Calculated properties

DFT-r2SCAN run on diffusion of the O self-interstitial in bulk monoclinic HfO2, defect charge state -2 (remark: this method missed its lab check; no finite-size charge correction) finished: migration energy (E_m) = 0.23 eV